Calculated properties

According to DD-RSH-CAM, a C atom occupying a Zn lattice site (CZn) in ordered inverse spinel Zn2SnO4 [P4122] (substitutional site 4a, coordination number 6 with O ligands, mean bond length at the site 2.13 Å) has a distance between C and its nearest neighbor O in the +2 charge state of 1.27 Å and a distance of the C atom from the lattice site, charge +2 of 1.01 Å.
At the r²SCAN level, a C atom occupying a Ti lattice site (CTi) in rhombohedral BaTiO3 [R3m] shows a distance between C and its nearest neighbor O in the +4 charge state of 1.30 Å, a distance of the C atom from the lattice site, charge +4 of 0.93 Å, a distance between C and its nearest neighbor O in the 0 charge state of 1.29 Å and a distance of the C atom from the lattice site, charge 0 of 0.96 Å.
According to HSE, a C atom occupying an O lattice site (CO) in HfZrO4 [P-1] (ordered alloy, Wyckoff 2i, site environment 1 Hf + 2 Zr + 1 O, d_avg = 2.20 Å) has a distance between C and its nearest neighbor O in the +6 charge state of 1.27 Å, a distance of the C atom from the lattice site, charge +6 of 2.44 Å, a distance between C and its nearest neighbor O in the +4 charge state of 1.30 Å, a distance of the C atom from the lattice site, charge +4 of 1.19 Å, a distance between C and its nearest neighbor O in the +3 charge state of 1.38 Å and a distance of the C atom from the lattice site, charge +3 of 1.03 Å.
According to DD-RSH-CAM, interstitial C in cubic Sc2O3 [Ia-3] has a distance between C and its nearest neighbor O in the +4 charge state of 1.25 Å, a distance between C and its nearest neighbor O in the +2 charge state of 1.28 Å, a distance between C and its nearest neighbor O in the +1 charge state of 1.39 Å and a distance between C and its nearest neighbor O in the 0 charge state of 1.46 Å.
At the HSE level, a C interstitial defect (C_i) in baddeleyite-type HfO2 shows a distance between C and its nearest neighbor O in the +4 charge state of 1.27 Å, a distance between C and its nearest neighbor O in the +2 charge state of 1.30 Å, a distance between C and its nearest neighbor O in the +1 charge state of 1.41 Å and a distance between C and its nearest neighbor O in the 0 charge state of 1.47 Å.
At the r²SCAN level, a C atom occupying an Y lattice site (CY) in YAG (Y3Al5O12) [Ia-3d] shows a distance between C and its nearest neighbor O in the +1 charge state of 1.29 Å, a distance of the C atom from the lattice site, charge +1 of 1.57 Å, a distance between C and its nearest neighbor O in the 0 charge state of 1.38 Å, a distance of the C atom from the lattice site, charge 0 of 1.30 Å, a distance between C and its nearest neighbor O in the -1 charge state of 1.40 Å and a distance of the C atom from the lattice site, charge -1 of 0.84 Å.
At the DD-RSH-CAM level, a C atom occupying an O lattice site (CO) in anatase TiO2 (remark: this charge state isn't settled) shows a distance between C and its nearest neighbor O in the +6 charge state of 1.25 Å, a distance of the C atom from the lattice site, charge +6 of 2.29 Å, a distance between C and its nearest neighbor Ti in the -2 charge state of 1.89 Å and a distance of the C atom from the lattice site, charge -2 of 0.08 Å.
According to HSE, a C atom occupying a Ge lattice site (CGe) in α-quartz GeO2 (remark: this charge state isn't settled) has a distance between C and its nearest neighbor O in the +4 charge state of 1.16 Å, a distance of the C atom from the lattice site, charge +4 of 1.31 Å, a distance between C and its nearest neighbor O in the +3 charge state of 1.27 Å, a distance of the C atom from the lattice site, charge +3 of 0.65 Å, a distance between C and its nearest neighbor O in the +2 charge state of 1.25 Å and a distance of the C atom from the lattice site, charge +2 of 0.78 Å.